Computed values

[HSE06 + SOC] Sr₄Bi₂O (I4mm): n_i at 600 K = 3e+15 per cm³, n_i at 900 K = 1.1e+17 per cm³
[r²SCAN+U] Ba₂Co(AsO₄)₂ (P1̄), T/K = 600: phonon frequency below which 50% of the heat is carried = 42 cm-1, phonon frequency below which 90% of the heat is carried = 176 cm-1
[HSE06 hybrid DFT] dysprosium(III) hydride (P3̄c1): thermopower S (undoped, T = 300 K) = 48 μV/K, thermopower S (undoped, T = 600 K) = 32 μV/K, thermopower S (undoped, T = 900 K) = 25 μV/K
[r²SCAN + SOC] SnO(SO₄) (C2/c), conduction electrons: maximum PF/τ at 300 K = 3.3 ×10¹⁰ W/(m K² s), maximum PF/τ at 600 K = 9.0 ×10¹⁰ W/(m K² s), maximum PF/τ at 900 K = 16 ×10¹⁰ W/(m K² s)